orthorhombic CaCu3O4 (space group Cmmm) / HSE06 / max abs(m) in Cu atomic spheres: 0.69 Bohr magnetons
orthorhombic ScGaTe3 (space group Pnma) / r²SCAN+rVV10 / distance to the convex hull: 0.0 meV/atom / crystal binding energy relative to isolated atoms: 3.87 eV atom⁻¹ / crystallographic density D_x: 5.24 g/cc / DFT+SOC formation energy: -0.911 eV atom⁻¹
Sc6MnCo2 (space group Immm) / r²SCAN / Sc 3d contribution to N(E_F) in states per eV per Sc atom: 0.82 / Mn 3d contribution to N(E_F) in states per eV per Mn atom: 0.41 / Co 3d contribution to N(E_F) in states per eV per Co atom: 0.55
Pt8SiB2 (space group C2/m) / r²SCAN / reflectance at 450 nm: 55 % / reflectance at 550 nm: 58 % / reflectance at 633 nm: 57 % / reflectance at 650 nm: 57 %
cubic TiCoPdSn (space group F-43m) / r²SCAN / ε″ (interband, 3 eV): 21 / ε″ (interband, 5 eV): 11
rhombohedral Ti3RuSe6 (space group R-3), Ru-99 Moessbauer spectrometry / r²SCAN / Ru IS vs. Ru metal: -0.74 mm/s / quadrupolar coupling constant at the Ru nucleus: 0.12 mm/s / electric field gradient V_zz at Ru: 1.51 ×10²¹ V/m² / EFG asymmetry parameter η at the Ru site: 0.00
rhombohedral Sc4Ir2Pd (space group R-3m) / r²SCAN / reflectance at 450 nm: 42 % / reflectance at 550 nm: 53 % / reflectance at 633 nm: 53 % / reflectance at 650 nm: 53 %
monoclinic Cu2Zn5 (space group C2/c) / r²SCAN / Cu 3d contribution to N(E_F) in states per eV per Cu atom: 0.063 / Zn 3d contribution to N(E_F) in states per eV per Zn atom: 0.005
HfTa(AsO4)3 (space group R3c) / r²SCAN / E(VB) − E(VB−1): 0.00 eV
Ni2RhCu (space group P4/mmm) / r²SCAN / average imaginary part of the interband relative permittivity (800–2500 nm): 62
trigonal Ca2Zn6Al (space group P-3m1) / r²SCAN / electric field gradient V_zz at Ca: 0.18 ×10²¹ V/m² / EFG asymmetry parameter η at the Ca site: 0.00 / modulus of the calcium nuclear quadrupole coupling e²Qq/h: 0.174 MHz / highest nuclear quadrupole resonance frequency of calcium: 0.037 MHz / electric field gradient V_zz at Zn: -1.85 ×10²¹ V/m² / EFG asymmetry parameter η at the Zn site: 0.22
monoclinic Cu3Ag (space group C2/m) / r²SCAN / atomic volume: 12.9 Å^3/atom